Computed values

With r2SCAN, we obtain for Mg2Pd5Sn (space group Pbam) an abs. cross section per particle volume (small sphere in water, 400–700 nm) of 20 μm²/μm³ and an abs. cross section per particle volume (small sphere in water, 700–1350 nm) of 3.3 μm²/μm³.

Calculations on orthorhombic intermetallic Ca₃In₂Sn₃ (space group Cmcm, no. 63) with r2SCAN yield an abs. cross section per particle volume (small sphere in water, 400–700 nm) of 13 μm²/μm³ and an abs. cross section per particle volume (small sphere in water, 700–1350 nm) of 4.7 μm²/μm³.